Computed values

GGA-PBEsol predicts that Mg<sub>2</sub>CdSnSe<sub>4</sub> (space group Fmmm) has a V/N of 22 Å3/atom.

GGA-PBEsol gives FeIr2Zn (space group P4/mmm) (+2% biaxial strain in the (001) plane) a V/N of 13 Å3/atom.

GGA-PBEsol predicts that Ba<sub>4</sub>TaNbO<sub>9</sub> (space group P3c1) has a V/N of 17 Å3/atom.

GGA-PBEsol predicts that Co<sub>4</sub>Ga (space group I4/m) (spins ferromagnetic) has a V/N of 11 Å3/atom.